First-principles data

When one B atom on free-standing monolayer h-BN with a divacancy (at the transition state for passing through) is calculated with HSE06-D3(BJ) on r²SCAN+rVV10 geometries (remark: changing places with one of the sheet's atoms may be far easier), the total m_spin is 1 μB and the computed occupied–unoccupied gap at the Brillouin-zone centre (70-atom periodic sheet) is 1.75 eV. When In2O3 (Ia-3) doped with yttrium to 9.5×10²⁰ cm⁻³ (3.12% of the indium sites) (ordered array of neutral impurities, 6 nearest-neighbor O, pure host's r2SCAN lattice, local symmetry 2, spin-orbit coupling neglected) is calculated with LAK on r²SCAN geometries (remark: not checked against measurements; another form is close in energy, and other methods may prefer it), the relative conduction band velocity at EF assuming one electron per dopant (doped over undoped, with the dopant-array band-folding correction) is 0.98, the Bloch spectral weight of the unfolded CB where EF would lie if each dopant donated one electron is 97 %, the Y-derived fraction of the conduction band (CB) at the nominal Fermi level for one electron per impurity is 0.6 % and the projection of the pristine host conduction band onto the atom the dopant replaces, at the Fermi energy assuming one electron per dopant is 1.7 %.